{"formula": "Ru(0001) with a quarter monolayer of atomic oxygen adsorbed at hcp hollows in a (2×2) arrangement", "case": "surface Ru atom (bonded to H, O and 9 Ru, and to Si of the adsorbate; 1.0 Å below the adsorbate-free surface's top heavy atom) beside intact adsorbed SiH2(NEt2)2, surface coverage 0.57 nm⁻²", "xc": "r2SCAN on r2SCAN+rVV10 geometries", "remark": "partly dissociated, with a bond stretched by over 18%; at best metastable, as a reacted form is lower; a bond of the surface opens", "Ru Bader charge (ground state) [e]": 0.12, "Ru Bader charge (core-hole state, incl. hole charge) [e]": -0.18}
{"formula": "extra Ru atom in OSG (SiCOH) in which one quarter of the bridges are CH2", "case": "0 charge state, average over supercells", "xc": "r2SCAN meta-GGA", "remark": "the glass is a bond-switching model", "QTAIM charge of Ru at the transition state of migration [e]": 0.29, "strain energy of the glass at the transition state of migration [eV]": 2.73}
{"formula": "Ru atom inserted into amorphous GeSe", "case": "q = +3, ensemble mean over amorphous models, lowest-energy site in each", "xc": "r2SCAN meta-GGA", "remark": "a learned potential made the glass; charge or spin leaves the guest in some cells", "Bader effective charge of Ru, positive for electron loss [e]": -0.01, "total magnetic moment [μB]": 1}
{"formula": "cubic AlOs", "sg": "No. 221", "case": "Ru diffusing by the vacancy mechanism, substituting for Os, as a complex with a vacant Os site", "xc": "r2SCAN meta-GGA", "Q_Bader(Ru), lowest-energy state [e]": -2.00, "magnetic moment of the ruthenium atom in the minimum-energy configuration [μB]": 0, "ΔV_rel (ground state) [Å^3]": -2.2, "d_min(Ru-Al) in the lowest-energy configuration [Å]": 2.58, "d_min(Ru-Os) in the lowest-energy configuration [Å]": 2.99}
{"formula": "Ta4N5", "sg": "I4/m", "case": "Ru on N's site, the lowest of the inequivalent sites", "xc": "r2SCAN meta-GGA", "QTAIM atomic charge q(Ru) [e]": -0.71, "magnetic moment on the Ru atom [μB]": 0, "relaxation volume [Å^3]": 7.0, "d_min(Ru-N) [Å]": 2.44, "d_min(Ru-Ta) [Å]": 2.50}
{"formula": "Ru atom inserted into amorphous ZrSiO4", "case": "+1 charge state, average over supercells", "xc": "r2SCAN meta-GGA", "remark": "a learned potential made the glass", "Bader charge of Ru at the start of migration [e]": 0.76, "net spin moment at the initial site of the migration path [μB]": 1, "d_min(Ru–X), X = any atom, migration initial state [Å]": 2.04, "strain energy of the glass in the initial state of migration [eV]": 1.75}
{"formula": "Ta4N3", "sg": "I4/mmm", "case": "Ru on N's site, vacancy-ordered rock-salt structure, the lowest of the inequivalent sites", "xc": "r2SCAN meta-GGA", "QTAIM atomic charge q(Ru) [e]": -1.66, "magnetic moment on the Ru atom [μB]": 0, "relaxation volume [Å^3]": 15.3, "d_min(Ru-Ta) [Å]": 2.37}